Calculated properties

Q: What does ωB97M-V//ωB97X-D3(BJ) give for the gas-phase dissociation Ca(O2CH)2⁺ (rearranged) → Ca(O2CH) + O2CH⁺ (rearranged) (remark: not checked against measurements)?
A: The D(0 K) is 3.45 eV.

Q: What does r2SCAN+rVV10 give for a free-standing (011) film of 4 cation layers cut from polar orthorhombic (Pmn21) HfO2 (indexed on a 3.4 × 5.1 × 3.8 Å cell, bare, faces named by its polarization as cut) (remark: not checked against measurements; the film left that phase as it relaxed, and what it became depends on the search)?
A: The ECoN in cation layer 1 (numbered from the positive face of the polarization) is 5.8, the ECoN in cation layer 2 (numbered from the positive face of the polarization) is 6.7, the ECoN in cation layer 3 (numbered from the positive face of the polarization) is 6.7 and the ECoN in cation layer 4 (numbered from the positive face of the polarization) is 5.8.

Q: What does DFT (r2SCAN) give for an In atom (bonded to 5 O; 3.25 Å from the defect) at an O vacancy (charge 0; the missing O was bonded to 2 In and 1 Ga; nearest metals In at 1.5 Å, In at 2.0 Å, Ga at 2.9 Å, Ga at 3.2 Å and In at 3.2 Å) in amorphous InGaZnO4 of low density (5.53 g/cm³) (remark: such values missed their lab check, which had only other elements; a learned potential made the glass)?
A: The ¹¹⁵In NQCC (C_Q) is -50 MHz and the EFG asymmetry parameter η is 0.24.

Q: What does LAK + Boltzmann transport give for C1-structure CoSi2(100) with Si termination and one O adatom per simulation cell (A = 113 Å² per surface cell) (remark: the same calculation in r2SCAN missed its lab check on pure metals; the bare face reconstructs in this cell)?
A: The drift-momentum loss fraction 1 − p on electron scattering (specular = 0) is 0.646, the (ρ − ρ_bulk)·d per surface of a thick film is 10.52 μΩ cm nm, the diffuse electron scattering cross section per defect is 0.7 Å² and the Δ(ρd) at 1 defect/nm², relative to the clean surface is 0.12 μΩ cm nm.

Q: What does DFT (r2SCAN) give for a near-interfacial In DB backed by one O and two P in the Al2O3/InP(001) heterostructure (In-terminated substrate) (0.4 Å into the InP from interface 2, the lower cation-terminated (001) face of InP against Al2O3, total charge 0, reaction: In-H → bare In + H in a nearby bond) (remark: one path at one site in one model; the bonds that change differ from those named; not checked against measurements)?
A: The ETS − EIS is 1.20 eV.

Task: estimate the CCSD(T)//ωB97X-D3(BJ) result for the dipolar dissociation (DD) channel e⁻ + C2F5Br → F⁻ + [CF2BrCF2]⁺ + e⁻ (gas phase) (parent molecule: bromopentafluoroethane) (remark: not checked against measurements).
Answer: thermodynamic threshold (T = 0 K) 10.75 eV

Q: What does DFT (r2SCAN) give for a B dopant on a Si site (B_Si) in alpha-quartz SiO2 [P3221, #154] (charge -1, C2 symmetry, local vibrational mode: the 2nd highest of 2, in a phonon gap) (remark: its lab check passed, but had no case like this; may lie within the host's longitudinal optical band)?
A: The ν_harm is 889 cm-1 and the harmonic vibrational frequency with the defect's ¹¹B replaced by ¹⁰B is 918 cm-1.

Task: estimate the hybrid DFT (HSE06) result for a Li dopant on a Zr site (Li_Zr) in monoclinic ZrO2 (M_tot = 0 μ_B at q = -1, M_tot = 1 μ_B at q = -2) (remark: one charge is never the lowest (negative U)).
Answer: configuration coordinate displacement ΔQ for the -1/-2 transition 6.28 amu^½ Å and peak atomic displacement for the -1/-2 charge-state pair 0.90 Å

Task: estimate the r2SCAN-D4/SMD//B3LYP-D4 with no outer waters and a literature proton hydration energy result for the acid dissociation [BiF2(H2O)5]⁺ ⇌ [BiF2(OH)(H2O)2] + 2 H2O + H⁺ in water (remark: the same calculation in ωB97M-V/SMD missed its lab check; the method's mean absolute error on like measurements is 4.0 log units).
Answer: pK_a at 25 °C 0.7

Task: estimate the ωB97X-D3(BJ) result for gaseous Nb(NH2)4⁺ (singlet, cation of: tetraamidoniobium).
Answer: Nb–N interatomic distance (central atom to ligand) 1.925 Å, θ_min(N–Nb–N) 109 degrees and largest N–Nb–N bond angle 110 degrees

Q: What does hybrid DFT (HSE06) give for In substitutional at the W site of freestanding single-layer 2H-WSe2 (remark: a charge is only barely stable; such values missed their lab check)?
A: The E(+/0) - E_VBM is 0.05 eV, the donor ionization energy (+/0) is 2.03 eV, the charge-state transition energy E(+1/0) on the absolute vacuum scale is -5.43 eV, the E(-/2-) - E_VBM is 2.06 eV, the E_CBM - E(-/2-) is 0.02 eV and the charge-state transition energy E(-1/-2) on the absolute vacuum scale is -3.42 eV.

Q: What does hybrid DFT (HSE06) give for an As dangling bond, one As, one Ga and one In backbond, near the Al2O3/In0.5Ga0.5As(001) interface with As-terminated In0.5Ga0.5As (1.4 Å into the In0.5Ga0.5As from interface 2, the lower As-terminated (001) face of In0.5Ga0.5As against Al2O3, total charge +1, reaction: As-H + H in a bond of the channel → bare As + H2) (remark: one path at one site in one model; the bonds that change differ from those named; an end point may not be fully relaxed; the reactants have a lower arrangement; not checked against measurements)?
A: The energy of the initial configuration referenced to the lone neutral dangling bond, a free H2 molecule and a hole at the In0.5Ga0.5As VBM is -0.49 eV.

Q: What does ωB97M-V/SMD//B3LYP-D4 give for H3O⁺-mediated Al–N bond hydrolysis in Al(OH)2(H2O)–NHAl(OH)2(H2O) (AlN cluster model) in aqueous solution (3 additional explicit water molecules, 1 M etchant, hydrolysis) (remark: this method missed its lab check; includes the metal's uptake of water; the metal may hold too few waters; forms with a further bridge, which can be much lower, were left out)?
A: The ΔE_elec of the reactant complex vs. separated reactants is -120.5 kJ mol⁻¹, the electronic barrier to Al–N bond scission measured from the separated reactants is -41.4 kJ mol⁻¹ and the ΔE_elec of the product complex vs. separated reactants is -140.5 kJ mol⁻¹.

Q: What does DFT (LDA) give for the perovskite compound BaTiO3 ((001) film coherently strained by 0% in plane, R3m, pseudocubic frame with a ≤ b, monodomain at 0 K and fixed strain) (remark: the same calculation in r2SCAN+rVV10 missed its lab check; seems to include a switch that may be irreversible; the cell is polar, so this may be a frozen ferroelectric's response)?
A: The effective out-of-plane k value over ±1 MV/cm is 260, the induced out-of-plane polarisation at a field of 1 MV/cm, in the stiffer sense is 5.76 μC/cm² and the energy-storage density W at 1 MV/cm normal to the film in the stiffer sense is 2.59 J/cm³.

Q: What does DFT (PBEsol) give for Sn segregant at the Al-terminated Rh(111)/α-Al2O3(0001) coincidence interface (one impurity atom per 0.75 nm², near-coincidence match of 3:1 surface cells, in-plane rotation 30°, misfit accommodated by straining Al2O3 -2.2% and -2.2%) (remark: not checked against measurements; an idealized interface, with no sites tried inside the Al2O3; the cell's two interfaces act on each other across the thin layer; a lower structure may exist; a lower, rearranged form isn't counted)?
A: The lowest segregation energy, referenced to a substitutional site in bulk Rh (negative values favour segregation) is -0.24 eV.

Q: What does r2SCAN+rVV10 give for the reaction Hf(OtBu)4 → Hf(OtBu)3* + OtBu* (Hf(OtBu)4 = tetrakis(tert-butoxo)hafnium) at a full inhibitor layer of butanethiol (bound by BuSH → C4H9* + S* + ½ H2; 2.7 per nm²) on bare W(110) surface (1.48 nm² surface unit cell) (remark: the inhibitors move aside, over an unknown barrier)?
A: The Bader charge on the reacting W atom in the transition state is 0.38 e, the Bader charge on the reacting Hf atom in the transition state is 2.59 e and the Bader charge on the reacting O atom in the transition state is -1.18 e.